Compound & Symmetry & Functional & Direction-averaged plasma frequency [eV] \\
\hline
Ag1 Ba6 In1 N2 & No. 187 & r2SCAN, from the Fermi surface & 1.98 \\
Cu3Zr5Te12 & P-3m1 & r2SCAN, from the Fermi surface & 1.64 \\
Hf2In2CCl2 & R-3m & r2SCAN+rVV10, from the Fermi surface & 5.47 \\
TiTaB4 & P6/mmm & r2SCAN, from the Fermi surface & 7.12 \\
ScNb3C4 & Pm-3m & r2SCAN, from the Fermi surface & 5.77 \\
Al6 F2 H2 Li5 & No. 164 & r2SCAN+rVV10, from the Fermi surface & 5.97 \\
Nb1 Pd1 Si1 & No. 62 & r2SCAN, from the Fermi surface & 2.77 \\
CaCu2O3 & Pmmn & r2SCAN, from the Fermi surface & 3.87 \\
Ir2 Pa2 Y3 & No. 5 & r2SCAN, from the Fermi surface & 1.30 \\
Ca1 In2 & No. 194 & r2SCAN, from the Fermi surface & 2.04 \\
Ga2 Mg1 Os1 & No. 136 & PBE, from the Fermi surface & 2.31 \\
Ac3ZrBi2Sb3 & P63/mcm & r2SCAN+rVV10, from the Fermi surface & 3.05 \\